formula	space group	system	functional	total energy per atom referenced to zero strain [meV/atom]	mean in-plane normal stress in the tension-positive convention [GPa]
Mg$_4$ReN$_4$	P$\bar{4}$3m	biaxially strained by +3% in the (001) plane	MACE-MPA-0 (machine-learned potential)	13.11	4.844
NiCo$_2$SiGe	P$\bar{6}$m2	biaxially strained by +1.5% in the (0001) plane	SevenNet-l3i5 (machine-learned potential)	4.981	4.247